Calculations on GeSi11 (P-4m2) (+2.4% biaxial strain in the (001) plane) with Tersoff (force field) yield an atomic volume of 21 Å3/atom.
With DFT (PBEsol), we obtain for AlBN₂ (#156) (biaxially strained by +1.5% in the (0001) plane) a strain perpendicular to the (0001) plane of -0.548 %.
With DFT (PBE), we obtain for AgCu7O4 (R-3m) (-3% uniaxial strain along [1-100]) a total energy per atom referenced to zero strain of 0.873 meV per atom and a uniaxial stress (tension positive) of -0.624 GPa.
Calculations on AlGaNAs (#156) (-0.75% [0001] uniaxial strain) with PET-OMat-S (machine-learned potential) yield a total energy per atom referenced to zero strain of 0.467 meV per atom and a uniaxial stress (tension positive) of -1.177 GPa.
With LDA+U, we obtain for a sheet of NiClI (+1.2% biaxial strain in its plane) (remark: doubtful) a conduction band minimum below the vacuum level of 4.5 eV.
With bond-order (force field), we obtain for Cd4SeTe3 (Pmm2) an atomic volume of 32 Å3/atom.
With PBE+U, we obtain for Pt₂EuS₂Se (#92) a formation energy of -1.1 eV/atom.
With r2SCAN meta-GGA, we obtain for Li2InPb (Fm-3m) an a-axis lattice constant of 6.895 Å, a calculated density of 6.805 g/cm^3, an avg. NN distance rNN of 2.986 Å, a d_min(Pb–first shell) of 2.986 Å and a maximum first-shell Pb–neighbour separation r_max of 2.986 Å.
With revPBE, we obtain for Ni₃Pd (#12) (uniaxial strain ∥ [001]: +2.4%, transverse dimensions constant) a density of electronic states g(E) within roughly 0.2 eV on either side of the Fermi level of 1.717 states/eV per atom, a spin polarization around the Fermi energy of -80.80 % and a maximum atom-resolved spin moment of 0.753 μB.
With DFT (PBE), we obtain for a two-dimensional structure of VS₂ an avg. NN distance rNN of 2.370 Å, a vertical height h between the lowest and highest atoms of 2.990 Å, an a-axis lattice constant of 3.185 Å and a mean V-site bond distance (CN = 6) of 2.370 Å.
With PET-OMAD-S (machine-learned potential), we obtain for Al3InP4 (P-43m) (-0.5% uniaxial strain along [001]) a total energy per atom referenced to zero strain of 0.099 meV per atom and a uniaxial stress (tension positive) of -0.311 GPa.
With PET-OMAD-S (machine-learned potential), we obtain for TaSiC2 (P3m1) (-1% biaxial strain in the (0001) plane) an atomic volume of 12 Å3/atom.